- O vacancy near the SiO₂/Si₀.₇₅Ge₀.₂₅(001) interface, with Si₀.₇₅Ge₀.₂₅ strained to Si, 0.9 Å into the Si0.75Ge0.25 from interface 1, total charge 0, reaction: Si-Si + H2O → Si-OH + H-Si: r²SCAN (remark: one path at one site in one model; only H's modes are counted, with one too many at the saddle; not checked against measurements) zero-point correction to the forward barrier (with hydrogen) -0.134 eV, zero-point correction to the forward barrier (with deuterium) -0.095 eV, zero-point correction to the reverse barrier (with hydrogen) -0.028 eV, zero-point correction to the reverse barrier (with deuterium) -0.020 eV, zero-point correction to the reaction energy (with hydrogen) -0.106 eV, zero-point correction to the reaction energy (with deuterium) -0.075 eV
- Si(110)/SiO₂ interface, Si dangling bond (backed by three Si, a centre of the Pb family) near the interface, 0.7 Å into the Si from interface 2, total charge 0, reaction: Si• + HF → Si-F + H: r²SCAN (remark: one path at one site in one model; the released atom ends up bonded, not free; an end point may not be fully relaxed; more than one step, with one saddle converged; the path dips below its start; only H's modes are counted; not checked against measurements) zero-point correction to the forward barrier (with hydrogen) -0.210 eV, zero-point correction to the forward barrier (with deuterium) -0.149 eV, zero-point correction to the reverse barrier (with hydrogen) -0.107 eV, zero-point correction to the reverse barrier (with deuterium) -0.076 eV, zero-point correction to the reaction energy (with hydrogen) -0.103 eV, zero-point correction to the reaction energy (with deuterium) -0.073 eV
- Si dangling bond (backed by one Ge, one O and one Si) near the interface of HfO₂/SiO₂ on Si₀.₇₅Ge₀.₂₅(001) strained to Si, 0.6 Å into the Si0.75Ge0.25 from interface 1, the upper (001) face of Si0.75Ge0.25 against SiO2, total charge +1, reaction: Si-H + H in a bond of the channel → bare Si + H2: r²SCAN (remark: one path at one site in one model; only H's modes are counted; the same calculation in HSE06 missed its lab check) zero-point correction to the forward barrier (with hydrogen) -0.102 eV, zero-point correction to the forward barrier (with deuterium) -0.072 eV, zero-point correction to the reverse barrier (with hydrogen) -0.005 eV, zero-point correction to the reverse barrier (with deuterium) -0.004 eV, zero-point correction to the reaction energy (with hydrogen) -0.097 eV, zero-point correction to the reaction energy (with deuterium) -0.068 eV
- threefold-coordinated N with a dangling bond (bonded to two Si and one Ga) near Si₃N₄/GaN interfaces on polar GaN faces, 1.1 Å into the amorphous Si3N4 from interface 1, the Ga face, (0001), of GaN against Si3N4, total charge 0, reaction: N-H → bare N + H on a nearby anion: r²SCAN (remark: one path at one site in one model; only H's modes are counted; not checked against measurements) zero-point correction to the forward barrier (with hydrogen) -0.151 eV, zero-point correction to the forward barrier (with deuterium) -0.107 eV, zero-point correction to the reverse barrier (with hydrogen) -0.147 eV, zero-point correction to the reverse barrier (with deuterium) -0.104 eV, zero-point correction to the reaction energy (with hydrogen) -0.005 eV, zero-point correction to the reaction energy (with deuterium) -0.003 eV